Within the study of a molecule's splitting in DFT (r²SCAN, on a path from the gas that only a learned potential relaxed), the (0001) face of TiCr2AlC2 (P63/mmc) (remark: on the Cr side of (0001)) is found to have a barrier to splitting gaseous H2 in r2SCAN of 0 eV.